Calculated properties

According to LDA, rutile-phase TiO2 (P42/mnm film in (001) orientation, strained toward IrO2 by 50% of the lattice mismatch, ideal rutile axes labeled so that a ≤ b, one domain, fixed lattice vectors, T = 0 K) (remark: the same calculation in r2SCAN+rVV10 missed its lab check; functionals disagree over twofold along one direction; undoped rutile TiO2 comes out much too soft) has a mean static permittivity of 187, a static permittivity normal to the film of 247, a static permittivity along a of 157, a static permittivity along b of 157 and a static permittivity along c of 247.
At the r2SCAN level, arsenic on the boron site (As_B) in cubic boron arsenide [F-43m] (charge-state-specific ground-state geometry) (remark: not checked against measurements) shows a relaxation volume (charge +2, Fermi level at the valence band top) of 17.6 Å³, a relaxation volume (charge +2, Fermi level at the conduction band bottom) of 15.4 Å³, a slope of the formation energy with tensile biaxial strain in the (001) plane (charge +2, Fermi level at the valence band top) of -238 meV/% and a slope of the formation energy with tensile strain under uniaxial stress along [110] (charge +2, Fermi level at the valence band top) of -117 meV/%.
According to r2SCAN with HSE06 band edges, silver on the silicon site (Ag_Si) in α-quartz silica [P3_221] has a highest stable charge of 2 e and a lowest stable charge of -3 e.
At the r2SCAN with semicore states level, an O atom (bonded to 1 In and 2 Ga at 1.89 to 2.07 Å) in amorphous InGaZnO4 of low density (5.53 g/cm³) (defect-free, quenched sample 6) (remark: such values missed their lab check; a learned potential made the glass) shows a quadrupole coupling C_Q of ¹⁷O of 6.12 MHz.
According to r2SCAN+rVV10, (In, Ta) co-doped monoclinic Hf0.5Zr0.5O2 (P21/c) with 3.12% In and 3.12% Ta on the cation sites (zero stress, one Hf15Zr15InTaO64 special quasirandom structure (SQS)) has a mean static permittivity (at fixed strain) of 18.7, a lowest principal static permittivity (at fixed strain) of 15.3, a middle principal static permittivity (at fixed strain) of 19.6 and a highest principal static permittivity (at fixed strain) of 21.2.
According to optB88-vdW//rev-vdW-DF2, the surface step CH3C(C)CHC(CH3)CH2O* + O* → CH3C(C)CHC(CH3)CHO* + OH* on the (0001) face of ruthenium (remark: the same calculation in rev-vdW-DF2 missed its lab check) has an activation barrier from the separately adsorbed reactants of 1.81 eV.
At the optB88-vdW//rev-vdW-DF2 level, the surface step CH3CHO* + O* → CH2CHO* + OH* on the (110) face of molybdenum (remark: the same calculation in rev-vdW-DF2 missed its lab check) shows an activation barrier from the separately adsorbed reactants of 1.47 eV.
According to r2SCAN+rVV10//rev-vdW-DF2, Rh(CH2CHCH2)2 adsorbed on the Al/Rh-terminated RhAl(110) surface (remark: the same calculation in rev-vdW-DF2 missed its lab check) has a formation energy (against Rh(s), CH4(g) and H2(g)) of 5.40 eV.
At the scalar-relativistic r2SCAN level, a neutral O atom interacting with a neutral Tl atom in vacuum (lab energies for Tl on stationary O, classical scattering off the repulsive wall of the lowest electronic state found) (remark: not checked against measurements) shows a nuclear stopping cross section (at 1377 eV) of 601 eV Å², a nuclear stopping cross section (at 4132 eV) of 1100 eV Å², a nuclear stopping cross section (at 13775 eV) of 1880 eV Å² and a nuclear stopping cross section (at 41324 eV) of 2710 eV Å².
According to ωB97M-V//PBE0-D3(BJ), the gas-phase reaction BH2(nPr) → BH + C3H8 (remark: not checked against measurements) has an activation enthalpy at 298 K (one step) of 392.1 kJ/mol, a Gibbs energy of activation at 298 K and 1 bar (one step) of 391 kJ/mol, a Gibbs energy of activation at 500 K and 1 bar (one step) of 392 kJ/mol and a Gibbs energy of activation at 700 K and 1 bar (one step) of 392 kJ/mol.
According to r2SCAN, an O atom (bonded to 4 In; 2.80 Å from the defect) at an O vacancy holding two H (charge 0; as two H on metals; the missing O was bonded to 2 In and 1 Ga; nearest metals Ga at 1.9 Å, In at 2.1 Å, In at 2.2 Å, Ga at 3.6 Å and In at 3.7 Å) in non-crystalline In-Ga oxide of metal composition In:Ga = 1:1 (remark: such values missed their lab check; a learned potential made the glass) has a quadrupole coupling C_Q of ¹⁷O of -3.43 MHz and a field-gradient asymmetry η of 0.51.
According to ωB97M-V//ωB97X-D3(BJ), the gas-phase dissociative electron attachment e⁻ + BCl2(NHtBu) → BCl2 + NHtBu⁻ (remark: not checked against measurements) has a thermochemical threshold energy at 0 K of 4.91 eV.
According to LAK on r2SCAN geometries, an In atom (bonded to 5 O at 2.08 to 2.20 Å) in a-In2O3 (quenched sample no. 1, free of defects) (remark: such values missed their lab check, which had only other elements; a learned potential made the glass) has a quadrupole coupling C_Q of ¹¹⁵In of 112 MHz.
According to scalar-relativistic r2SCAN, an isolated pair of neutral S and Ar atoms (lowest electronic state found) has a highest occupied orbital energy (0.15 Å apart) of -3.77 eV, a highest occupied orbital energy (0.2 Å apart) of -3.26 eV, a highest occupied orbital energy (0.25 Å apart) of -3.08 eV, a highest occupied orbital energy (0.3 Å apart) of -2.92 eV, a highest occupied orbital energy (0.35 Å apart) of -8.13 eV and a highest occupied orbital energy (0.4 Å apart) of -8.04 eV.
According to r2SCAN molecular dynamics, one impact of a neutral 35 eV Ar atom on Cl-Si(100)(2×1) with one Si-Cl bond on each dimer atom (incident along the normal, aimed at a point 0.1 Å from the highest atom, which is Cl, on a line that passes 0.10 Å from Cl 1.9 Å above the top and 0.67 Å from Si at the top, slab at 0 K) (remark: one trajectory, not a mean) has a greatest depth of the Ar (below the host's highest atom, negative above it) of -2.96 Å, a closest approach of the projectile to any Cl atom of 1.47 Å, a closest approach of the projectile to any Si atom of 3.18 Å, a greatest recoil energy of any of the slab's Si atoms of 15.43 eV and a greatest recoil energy of any of the slab's Cl atoms of 18.67 eV.
At the r2SCAN+rVV10 level, the reaction Si-H + HBr → Si-Br + H2 of one molecule with one Si-H bond in amorphous hydrogenated silicon carbonitride (a-SiCN:H) containing 39 at.% hydrogen (Si36N22C28H54 model) (at one 1.5 Å bond picked for a low transition state, with the attacked Si bonded to 1 H, 2 N and 1 C, and the leaving H to 1 Si, before the molecule comes) (remark: the glass is a bond-switching model) shows a Bader charge of the attacked Si of 2.93 e and a Bader charge of the leaving H of -0.69 e.